An O atom (neighbours Ga at 1.83 Å (which has 4 O), Zn at 2.00 Å (4 O), In at 2.11 Å (5 O); 2.72 Å from the defect) at an O vacancy (charge 0; the missing O was bonded to 2 In and 2 Zn; nearest metals Zn at 1.8 Å, In at 1.9 Å, Zn at 2.1 Å, In at 2.4 Å and Ga at 3.4 Å) in amorphous In-Ga-Zn-O (In:Ga:Zn = 4:2:3) was studied in r2SCAN (remark: not checked against measurements; a learned potential made the glass; with the core hole its sign may differ), where its O 1s binding energy shift without final-state effects, relative to the O average in the defect-free film equals -0.15 eV and its initial-state O 1s core-level binding energy shift relative to the same atom in the defect-free structure equals 0.52 eV.